ilmenite-type magnesium metastannate was studied in DFT (LDA), where its hole effective mass (harmonic mean over directions) equals 1.777 m_e.